We ran DFT-r2SCAN on a neutral vacancy on the aluminum sublattice (V_Al) in Fe₂AlGe in Fm3̄m, No. 225 (in the aluminum-rich limit) (remark: ends as Fe on Al's site beside a vacancy of Fe) and found that its formation energy of the unrelaxed defect is 1.48 eV and its change in net magnetisation is 1.2 μB.